crystal optics for second-harmonic generation (r²SCAN's bands, shifted to HSE06's gap) predicts that Rb2K(TeO3)F (space group Cm) (wavelength: 1064) has a birefringence at 1064 nm of 0.039 and a shortest phase-matched harmonic of 380 nm.
crystal optics for second-harmonic generation (r²SCAN's bands, shifted to HSE06's gap) gives KRb2POS3 (space group Cm) (wavelength: 1064) a birefringence at 1064 nm of 0.102 and a shortest phase-matched harmonic of 324 nm.